According to rev-vdW-DF2, LaPt2ZnSi (P4/nmm) (remark: doubtful: it includes the strain energy of another functional's geometry) has an energy of formation of -0.94 eV/atom.